Pb2RuNaO6 (space group P21/c) was studied in LDA, where its net magnetization equals 0.10 μB/atom. A 2D sheet of SnHfSe4 was studied in HSE06, where its E_vac − E_CBM equals 5.99 eV.